With r²SCAN, we obtain for Ba12Sr6Ca (space group R-3, No. 148) an average volume of barium atoms by Bader partitioning of 61.9 Å3, an average volume of strontium atoms by Bader partitioning of 67.8 Å3 and an average volume of calcium atoms by Bader partitioning of 71.7 Å3. Calculations on Mg4PdSb (space group C2/c, No. 15) with r²SCAN yield an average volume of magnesium atoms by Bader partitioning of 9.1 Å3, an average volume of palladium atoms by Bader partitioning of 41.9 Å3 and an average volume of antimony atoms by Bader partitioning of 56.0 Å3.